Computed values

Crystal	Symmetry	Case	Theory	Isotropic part of the mean tensile surface stress [N/m]
Sr2NiO4	Fd-3m	(210) surface, ending in Ni over O and, on the other side, ending in O over Sr2O2	r²SCAN	-0.8
Sr5BiNi2O10	I4/mmm	(103) surface, ending in Ni over O and, on the other side, ending in O over Sr	r²SCAN	0.4
Ta$_3$SiN$_4$(310) surface	Pm-3m	top layer Ta$_2$N$_2$, then TaSiN$_2$ and, on the other side, top layer TaSiN$_2$, then Ta$_2$N$_2$	r²SCAN	4.7
LiNb$_{10}$O$_{18}$(011) surface	P2$_1$/c	top layer half a plane of Li$_2$O$_2$, then NbO$_4$	r²SCAN	-0.1